Computed values

| Formula | Space group | Method | Remark | Highest optical phonon frequency at Γ [cm⁻¹] |
|---|---|---|---|---|
| TiRu2Al | P4/mmm | GGA-PBE | without LO-TO splitting | 353 |